r2SCAN+U gives FeCoLi2O4 (P2/m) a net spin moment of 0.00 μ_B/atom.

r2SCANh gives ScAu2LuS4 (Pmc21) a high-frequency relative permittivity of 7.12, a frequency of the lowest Γ-point optical mode of 38 cm⁻¹ and a highest phonon frequency at Γ with the non-analytical term correction of 401 cm⁻¹.

r2SCAN+rVV10 predicts that GaLiGe2Si5As2 (P31m) has a formation enthalpy of -0.16 eV/atom.

r2SCAN+rVV10 predicts that a Cu3CsSe3(11-23) slab (P63/mcm) has a specific surface energy of 0.20 J/m².

r2SCAN meta-GGA gives CsCl-type RuV a max. atomic moment of 0.93 Bohr magnetons, a saturation magnetic polarisation J_s of 0.35 T and an absolute spin polarisation at the Fermi level of 70 %.

r2SCAN meta-GGA gives AcB4 (P4/mbm) an electrical resistivity at 300 K of 21.3 uOhm cm.

r2SCAN meta-GGA gives Ge2SiO6 (P42/mnm) (temperature: 300) a lattice contribution to the c-axis thermal conductivity at 300 K from Boltzmann transport theory at the r2SCAN level of 42.36 W/mK.

HSE06 hybrid DFT gives beta-hafnium molybdate a κ_ph at 300 K along the most thermally conductive direction, from the BTE at the HSE06 level of 3.03 W/mK.

HSE06 hybrid DFT gives SnICl (Pnma) (carriers: electrons) a smallest HSE06 direct gap between the first and second conduction bands near the band edge (up to 5 eV) of 0.00 eV and a HSE06-calculated limited DOS effective mass of electrons of 2.25 m_0.

HSE06 hybrid DFT gives HfNiNa2O4 (P2/c) a maximum phonon frequency ω_max at Γ (HSE06, no NAC) of 654 cm⁻¹, a Raman scattering efficiency of the strongest peak above 50 cm⁻¹ (HSE06) of 39.7 10⁻⁹ per cm and steradian, a HSE06-calculated total Raman efficiency S_tot for shifts above 50 cm⁻¹ without LO lines of 102.2 10⁻⁹ per cm and steradian, a strongest-peak-to-total Raman area ratio A_peak/A_total (HSE06) of 39 % and a position of the strongest Raman peak (HSE06) of 645 cm⁻¹.

HSE06, without spin-orbit coupling predicts that ordered Mg0.2Zn0.8S (I-4) (wavelength: 248, thickness: 2000, diameter: 50, bias: 3, gap: HSE06, bands: semilocal) has a calculated photodiode E_g of 3.59 eV.

r2SCAN meta-GGA predicts that HgAg3 (Pm-3m) has a cell volume per atom of 18.3 Å³ per atom.